{"compound": "O vacancy with added N near the interface of SiO2 on the (001) surface of Si (model 3)", "system": "0.3 Å deep in Si, measured from interface 1", "method": "TASK", "remark": "one site in one model; shallow levels aren't counted; includes a wider rearrangement of the stack; its depth differs with its charge", "stable charge with the Fermi level at the VBM of Si [e]": 1, "stable charge with the Fermi level at the CBM of Si [e]": -1}